Simulation summary

At the r²SCAN level, Cs2Th2O5 [C2/m] shows a cell volume per atom of 22 Å3/atom. At the r²SCAN level, a neutral vacancy on the Al sublattice (VAl) in MnAlSi (manganese aluminum silicide) [I4mm] shows a ΔM_tot per vacancy of 3 μB. At the r2SCAN+rVV10 level, LiMg2GaTe4 (lithium magnesium gallium telluride) [Pc] shows a computed energy gap of 2.1 eV. According to r²SCAN, SrCu2HfO4 (strontium copper hafnium oxide) [P2/c] has a computed energy gap of 2.5 eV. At the r2SCAN+rVV10 level, Ta2Ir2GaSb (tantalum iridium gallium antimonide) [I-42d] shows a magnetization M of 0.0 μB per atom. According to RPBE, Cu3 Ge1 S4 [I-42m] (slab: large) (remark: −0.03 eV and −0.61 eV on other faces) has a HCOO adsorption energy using the revised PBE functional of Hammer, Hansen and Nørskov of -0.52 eV. According to HSE06, LiAlS2 (lithium aluminum sulfide) [P-4m2] has a computed Eg^dir of 4.38 eV. At the r2SCAN+U level, Na15W4O20 (sodium tungsten oxide) [P-1] (remark: the magnetic order is undecided) shows a largest atom-resolved magnetic moment of 0.61 μB, a saturation magnetization of 0.02 T and an energy gain of the FM state over the most stable alternative spin configuration of 0.0 meV per magnetic atom. At the HSE06 level, Ba3 Cu2 F3 Li1 Se3 [Pmmn] shows a computed Eg^dir of 3.02 eV, a computed E_gap with SO coupling of 2.94 eV, a crystallographic density Dx of 5.56 g/cm³ and an E_hull (compound itself excluded from the hull) of 10 meV atom⁻¹. According to r²SCAN, Cu5Re2O10 (copper rhenium oxide) [P-1] has a largest atom-resolved magnetic moment of 0.29 μB, a saturation magnetization of 0.04 T, an abs((N_↑ − N_↓)/(N_↑ + N_↓)) at EF of 91 % and an energy gain of the FM state over the most stable alternative spin configuration of 7 meV per magnetic atom. At the HSE06 level, AgPt2IrSe6 [P-31m] shows a computed energy gap of 0.4 eV. According to an optimally tuned hybrid (PBE-based, with a spin-orbit correction), Al6 As4 Se4 Zn1 [I-42m] has a computed optimally tuned hybrid-functional separation between the lowest direct gap and the fundamental gap of 0.00 eV.